Computed values

Ru(cod)(CO)3 adsorbed on Ru(0001) precovered with 1.3 cod per nm² (1.59 nm² cell, cod: 1,5-cyclooctadiene) was studied in rev-vdW-DF2 (remark: this method missed its lab check on clean surfaces; an adsorbed state may be short-lived; a ligand is bound by another atom than usual), where its coverage-induced change in adsorption energy from the clean surface (positive if weaker) equals -0.03 eV.
Within rev-vdW-DF2//r²SCAN+rVV10, the reaction 1/2 H2(g) → H(surface) on clean GaAs(110) surface after uptake of 5.9 H atoms/nm² (1.35 nm² surface cell) (remark: r2SCAN+rVV10 missed its lab check on metals) is found to have an average reaction energy from zero to this coverage of -0.05 eV and an average ΔE of reaction over the coverage range from 4.4 per nm² to the present coverage of -0.03 eV.
Cu substituting for Sc at the coincidence interface of Al3Sc(111) with Ru(0001) (one solute atom per 0.87 nm², matched at 3:13 surface cells, rotated by 16.1°, Ru strained by 2.7% and 2.7%) was studied in RPBE (remark: not checked against measurements; an idealized interface, with no sites tried inside the Ru), where its minimum segregation energy over all sites, relative to a substitutional site in bulk Al3Sc (negative if bound) equals -1.29 eV.
Sn diffusion in Ir (bulk) was studied in DFT (PBEsol) (remark: the same calculation in r2SCAN missed its lab check), where its Sn_Ir–V_Ir pair migration barrier equals 2.80 eV.
Within DFT (r2SCAN), an O atom (bonded to 2 Ga and 1 Zn; 3.22 Å from the defect) at an O vacancy (charge 0; the missing O was bonded to 1 In, 1 Ga and 1 Zn; nearest metals Zn at 1.5 Å, Ga at 1.7 Å, In at 2.5 Å, In at 3.1 Å and Ga at 3.4 Å) in amorphous InGaZnO_x (In/Ga/Zn molar ratio 3/2/1) (remark: not checked against measurements; a learned potential made the glass; with the core hole its sign may differ) is found to have an O 1s BE shift (initial state only) vs. mean O BE of the defect-free film of -0.05 eV and an initial-state O 1s core-level binding energy shift relative to the same atom in the defect-free structure of -0.18 eV.
Within DFT (r2SCAN), silicon-doped GaAlAs2 (P-4m2) containing 3.4×10²⁰ cm⁻³ of substitutional Si_Al (3.12% of that sublattice) (ordered-alloy model without spin-orbit coupling, periodic arrangement of neutral dopant atoms, undoped bulk r2SCAN cell dimensions) (remark: the same calculation in HSE06 missed its lab check; the sampled k-points may miss some valleys) is found to have an absorption-edge upshift ΔE (undoped host + jellium, same electron concentration n) of 0.309 eV, an optical effective mass for the same electron doping modelled by a uniform neutralising background instead of dopants of 0.276 m_e and a bare plasma energy of the jellium-doped host at the same electron density of 1.31 eV.
Within r²SCAN+rVV10, a freestanding (010)-oriented film of θ-phase Al2O3 (C2/m, 10 cation layers thick) (orientation given for a 11.8 × 2.9 × 5.6 Å bulk cell, each surface carrying 3 adsorbed HF per 64 Å²) (remark: not checked against measurements) is found to have an average cation Bader charge in cation layer 1 from the surface (averaged over both surfaces) of 2.50 e, an average cation Bader charge in cation layer 2 from the surface (averaged over both surfaces) of 2.51 e, an average cation Bader charge in cation layer 3 from the surface (averaged over both surfaces) of 2.50 e, an average cation Bader charge in cation layer 4 from the surface (averaged over both surfaces) of 2.50 e and an average cation Bader charge in cation layer 5 from the surface (averaged over both surfaces) of 2.50 e.
Within r²SCAN+rVV10 on rev-vdW-DF2 geometries, an ordered monolayer of the thiol C7H8S (R-SH → RS* + ½ H2, R = benzyl) on bare Pt(111) (remark: this kind of calculation missed its lab check) is found to have a grafting density σ with minimum energy per molecule (σ = 3.75, 4.28 or 5) of 3.75 molecules/nm².
A Ga atom (bonded to 4 O; 3.85 Å from the defect) at interstitial H (charge -1; as H on metal; nearest metals Zn at 1.6 Å, Ga at 1.7 Å, Ga at 3.1 Å, Zn at 3.2 Å and Zn at 3.4 Å) in non-crystalline Ga-Zn oxide of metal composition Ga:Zn = 1:5 was studied in DFT (r2SCAN) (remark: such values missed their lab check; a learned potential made the glass; usually not the lowest form at this charge), where its C_Q(⁷¹Ga) equals -12.8 MHz and its asymmetry parameter η of the electric field gradient tensor equals 0.49.
Within DFT (r2SCAN), In on Cd's site next to a vacancy of Te in zinc-blende CdTe in F-43m (charge -1, atom: In with 3 Te at 3.10 to 3.16 Å and 2 Cd at 3.66 Å, part of the defect) (remark: the vacancy's electrons may be shared out unevenly) is found to have a ground-state q_Bader(In) of 0.43 e.
Within r²SCAN on HSE06 geometries, C at an interstitial site in β-gallium sesquioxide in C2/m, #12 (charge +1, spin 1/2, about C1 symmetry, nucleus: O with 1 C at 1.40 Å and 2 Ga at 1.93 to 2.10 Å, 1.4 Å from the atom with the most spin) (remark: this charge is never the stable one; the sign means little, as η is near 1) is found to have a ¹⁷O quadrupolar coupling constant CQ of -6.88 MHz.
SiH2Cl2 on C-type (bixbyite) In2O3(111) after fluorination to 10.1 F per square nanometre (coverage 0.56 per nm², reacted: split into SiH2FCl (with F from the surface, unbound) and Cl (on In), 1 Si-Cl bond opened) was studied in HSE06-D3//r²SCAN+rVV10 (remark: not checked against measurements; one of several forms of this termination; other products may be lower), where its reactive adsorption energy relative to the gas-phase molecule (negative = exothermic) equals -1.52 eV.
α-cristobalite SiO2(101) in reconstructed form, with surface NH2, after adsorption of 0.6 HF per nm² (1.63 nm² surface cell) was studied in r²SCAN+rVV10 (remark: the surface is metastable, as it has a lower form), where its valence band maximum of the slab's upper half relative to vacuum equals -5.81 eV and its conduction band minimum of the slab's upper half relative to vacuum equals -0.54 eV.
Within r²SCAN+rVV10, the reaction Bi(CH3)3(g) → Bi(CH3)2* + CH3* (dissociative adsorption; Bi(CH3)2 goes to the P atom and CH3 to the Ga atom) at two bonded surface atoms (bare Ga and bare P) on clean GaP(110) surface (1.25 nm² supercell) (remark: its k-points omit Γ, so the gap may be too wide) is found to have an E_HOMO − E_vac of the slab before the reaction step of -5.79 eV and an E_LUMO − E_vac of the slab before reaction of -3.92 eV.
Within r²SCAN+rVV10, La-doped antipolar orthorhombic Pbca ZrO2 with 6.25% La on the cation sites and 1.56% charge-compensating O vacancies on the O sites (on a (001) polar-phase template at +3% epitaxial strain, in its own energetically favored orientation, one Zr30La2O63 quasirandom configuration) is found to have a mean atomic charge of La from Bader analysis of 2.15 e, a mean atomic charge of Zr from Bader analysis of 2.68 e and a mean atomic charge of O from Bader analysis of -1.34 e.
Within PBEsol at r²SCAN's lattice, Mg on In's site next to P on In's site in zinc-blende InP in F-43m (charge -1, C1 symmetry) (remark: further local modes may be missing) is found to have a ⟨d(P–P)⟩ over 3 P neighbors of the defect P (64-site cell, single k-point) of 2.265 Å and an average distance between the defect Mg and its 3 neighbouring P atoms in a supercell of 64 lattice sites sampled at a single k-point of 2.534 Å.
Within rev-vdW-DF2, F in a subsurface interstitial site below the mixed Si–Ti terminated (131) face of C54-phase TiSi2 (axes a < b < c, the most weakly bound atom of an adsorbed layer of 9.5 F atoms/nm² (7 per cell), with the others left on the surface, most stable site 2.15 to 4.3 Å deep) (remark: this method missed its lab check on pure metals; metastable, as a structure with a displaced host atom lies lower; reference state: metastable, as a structure with a displaced host atom lies lower) is found to have an energy relative to the adsorbed state F* of 3.21 eV.
SiCl4(ad) → SiCl3(ad) + Cl(ad) on Co/Si-terminated CoSi(100) precovered with CO at 3.4 × 10¹⁴ cm⁻² (surface cell area 1.17 nm²) was studied in rev-vdW-DF2 (remark: this method missed its lab check on clean surfaces' barriers; any barrier to entering the layer is left out; DFT didn't follow the whole path), where its ETS relative to the gas-phase reactant equals -0.35 eV.
Within DFT (r2SCAN), V_C near the SiO2/4H-SiC(1-100) interface (at a depth of 3.8 Å in the 4H-SiC from interface 2, site bound to 4 Si) (remark: one site in one model; shallow levels aren't counted) is found to have an equilibrium defect charge at EF − EV = 0, referenced to the 4H-SiC valence band of 2 e and a stable charge q for a Fermi energy at the 4H-SiC conduction-band edge of -2 e.
Na replacing Pb in clausthalite (lead monoselenide) was studied in r²SCAN+rVV10, where its Bader charge of the Na atom in charge state -1 equals 0.85 e.
An F atom (bonded to Zn of the surface) of reacted ClF3 (split into ClF2 (on O and Zn) and F (on Zn)) on fluorinated wurtzite ZnO(10-10), with 11.9 F per nm² (coverage 0.75 per nm²) was studied in PBEsol ΔSCF on r²SCAN+rVV10 geometries (remark: not checked against measurements; the surface is metastable, as it has a lower form; other products may be lower), where its EB(F 1s) minus mean EB of the 3 F bonded to Cl in gaseous ClF3 equals -3.02 eV.
gaseous Ir(Me-amd)(cod) (name: (1,5-cyclooctadiene)(N,N'-dimethylacetamidinato)iridium) was studied in G0W0@ωB97X-D3(BJ)//ωB97X-D3(BJ) (remark: not checked against measurements), where its binding energy of the occupied level numbered 25 from the HOMO, degenerate sets counted once equals 21.7 eV, its binding energy of the occupied level numbered 26 from the HOMO, degenerate sets counted once equals 22.9 eV, its binding energy of the occupied level numbered 27 from the HOMO, degenerate sets counted once equals 23.8 eV, its binding energy of the occupied level numbered 28 from the HOMO, degenerate sets counted once equals 25.4 eV, its binding energy of the occupied level numbered 29 from the HOMO, degenerate sets counted once equals 26.4 eV and its binding energy of the occupied level numbered 30 from the HOMO, degenerate sets counted once equals 29.0 eV.
Within DFT (r2SCAN), an O atom (bonded to 2 In and 1 Ga; 3.70 Å from the defect) at interstitial H (charge -1; as a hydroxyl; nearest metals Ga at 2.6 Å, In at 2.6 Å, In at 2.6 Å, Ga at 3.1 Å and In at 3.2 Å) in non-crystalline In-Ga oxide of metal composition In:Ga = 1:1 (remark: not checked against measurements; a learned potential made the glass; it may ionize in a larger cell; metals trap two of the electrons, and in HSE06 such forms are almost never as stable as charge +1; includes a lasting rearrangement of the glass; without the cell's charged background, about 0.2 eV higher per unit of positive charge; with the core hole its sign may differ) is found to have an O 1s BE shift (initial state only) vs. mean O BE of the defect-free film of -0.12 eV and an initial-state O 1s core-level binding energy shift relative to the same atom in the defect-free structure of 0.09 eV.
Ca-Sn co-doped wurtzite AlN with 8.33% Ca and 8.33% Sn on the cation sites (zero external stress, single Al40Ca4Sn4N48 SQS cell, lowest-lying free (unconstrained) switching path found, 48-f.u. cell) was studied in HSE06 on r²SCAN+rVV10 geometries (remark: not checked against measurements), where its polarization reversal barrier equals 74.0 meV per formula unit.
[Bi(NH3)2(H2O)6]³⁺(aq) + NH3(aq) ⇌ [Bi(NH3)3(H2O)5]³⁺(aq) + H2O was studied in PBE0-D3(BJ)/SMD//B3LYP-D4 with 12 explicit outer waters (remark: the same calculation in ωB97M-V/SMD missed its lab check; the method's mean absolute error on like measurements is 3.3 log units), where its common logarithm of the equilibrium binding constant at 25 °C equals 1.4.
Nb replacing Sb in rhombohedral diantimony tritelluride in R-3m, #166 was studied in r²SCAN+rVV10 with HSE06 band edges (remark: a charge may not be stable; a further charge may be stable; this method missed its lab check), where its maximum stable charge state, q_max equals 2 e.
Within RPBE//rev-vdW-DF2, the reaction MoCp(CO)2(NO)* + O* → MoCp(CO)(NO)* + CO2* on Mo(321) precovered with 10.8 O per nm² (surface cell area 1.67 nm²) (remark: the barrier may be too high, as the path starts above the reactants' lowest state; the layer rearranges into a higher form than its reference, and a lower one may exist; the clean surface's cell may differ in width; the clean surface's value is doubtful) is found to have a transition-state destabilization relative to the clean surface, both energies referenced to the gas (positive = less stable) of 4.25 eV.
the gas-phase ligand exchange Ni(dmap)2 + SiH(CH3)3 → NiH(dmap) + Si(CH3)3(OCH(CH2N(CH3)2)(CH3)) (dmap: 1-dimethylamino-2-propoxide) was studied in ωB97X-D3(BJ), where its interatomic distance R(Ni-H) of the newly created bond in the first product equals 1.56 Å, its Mayer's bond order for the new nickel-hydrogen bond in the first-listed product equals 0.95, its Hirshfeld atomic charge of nickel in product 1 equals 0.26 e, its Si–O internuclear separation for the new bond in the second-listed product equals 1.66 Å, its Mayer bond order between the newly bonded Si and O atoms in the second product equals 1.11 and its Hirshfeld charge on Si in the second product equals 0.43 e.
Antisite N on the B sublattice in cubic boron nitride (charge +1, spin 1/2, about C3v symmetry, nucleus: N with 3 B at 1.51 Å, with the most spin) was studied in hybrid DFT (HSE06), where its p-projected spin magnetization within the atom's PAW sphere equals 0.416 electrons.
The Be–vacancy complex (Be_Al–V_N) in wurtzite aluminium nitride (charge -1, spin 1/2, about Cs symmetry, nucleus: Al with 4 N at 1.86 to 1.91 Å, 5.86 Å from the atom with the most spin, mean of 2 alike) was studied in PBEsol on HSE06 geometries, where its Voronoi spin population of the atom equals 0.010 electrons.
The reaction Si-O + NH3 → Si-NH2 + H-O of one molecule with one Si-O bond in ZrSiO4 (amorphous) (attack on the Si of one SiO4 unit, at a 1.68 Å bond selected for a low-lying product, leaving O shared by 1 Si and 2 Zr at 101° and 129° to that bond) was studied in r²SCAN+rVV10 (remark: a learned potential made the glass; other bonds change too), where its zero-point vibrational energy correction for the pre-reactive complex with respect to the separated molecule and glass equals 0.13 eV, its zero-point energy correction to the transition-state energy relative to the free gas and the empty glass equals 0.01 eV and its ZPVE contribution to the reaction energy ΔEr (w.r.t. the gas-phase reactant and guest-free glass) equals 0.12 eV.
Within r²SCAN+rVV10, one Kr atom in TiSi2O6 (amorphous) (at rest in the deepest energy well of a single cell, centered 2.73 Å from the closest atom of the undisturbed matrix, with a closest contact of 2.98 Å between Kr and O) (remark: a learned potential made the glass; bonds of the glass change; counted from a lower form of the glass) is found to have a Bader atomic charge Q(Kr) of 0.02 e, a maximum host-atom displacement of 0.77 Å and an E_strain (glass) of 0.13 eV.